Calculated properties

formula	system	method	remark	ground-state IAO charge of Si [e]
SiO2/Si(001) interface	Si atom (bonded to 1 S at 2.12 Å and 3 Si at 2.33 to 2.40 Å; bonded to the added S; 0.8 Å into the Si from the interface) at a Si dangling bond (backed by three Si, a model of the Pb1 centre) with added SH (charge 0; 0.4 Å into the amorphous SiO2 from the interface) in a stack	HSE06	one small model of the interface	0.10
4H-SiC with SiO2 films on its polar faces	Si atom (bonded to 1 H at 1.46 Å, 2 O at 1.63 to 1.67 Å and 1 C at 1.91 Å; bonded to the added H; 1.2 Å into the amorphous SiO2 from the interface at the C face (000-1) of 4H-SiC) at interstitial H (charge -1; 1.7 Å into the amorphous SiO2 from the interface at the C face (000-1) of 4H-SiC) in a stack	HSE06	one small model of the interface; atoms move off their sites	1.38